Calculated properties

Calculations on Ca₃PBr₂Cl (space group P4/mmm) with r2SCAN meta-GGA yield a heat of formation of -2.17 eV/atom.

Calculations on the (010) surface of TaW2Mo (space group Immm) (8.9 Å film) with r2SCAN meta-GGA yield a density of states within about 0.2 eV of the Fermi energy of 0.629 states/eV per atom.

Calculations on Zn₃P₂O₈ (space group P1̄) with HSE06 hybrid DFT yield an effective mass of electrons of 0.43 mₑ.

Calculations on neutral Au on the Sn site in AuCu₄Sn (space group F4̄3m) (24-atom cell, from the pure elements) with r2SCAN meta-GGA (remark: doubtful) yield an E_form of -0.03 eV.

With rev-vdW-DF2, we obtain for neutral Te on the Zn site in CdZnSeTe (space group I2₁2₁2₁) (32-atom cell) a calculated largest energy gap near the Fermi level of 0.335 eV and a calculated HOMO-LUMO gap of 0.335 eV.

Calculations on W substituting for Mo in Mo2Cr3Fe (space group R-3m) (1 in 8) with r2SCAN meta-GGA yield an energy of substitution of -0.08 eV.

Calculations on PtPd₈Zn₂(100) surface (space group C2/m) (20.1 Å film) with r2SCAN meta-GGA yield a surface energy σ of 1.85 J/m2.

Calculations on Hf4InN (space group P2/m) with PET-OMat-S (machine-learned potential) yield a heat of formation of -0.69 eV/atom.